- TiO$_2$-terminated (001) surface of tetragonal SrTiO$_3$, bare before adsorbing 14.9 HF per nm², 1.21 nm² surface cell: r2SCAN+rVV10 (remark: a rebuilt layer, which a real surface needn't reach; from a provisional projection) mean F-Ti ICOHP (added F bonded to 1 Sr and 2 Ti) -2.51 eV, mean F-Ti bond order ICOBI (added F bonded to 1 Sr and 2 Ti) 0.27, mean F-Sr ICOHP (added F bonded to 1 Sr and 2 Ti) -0.59 eV, mean F-Sr bond order ICOBI (added F bonded to 1 Sr and 2 Ti) 0.05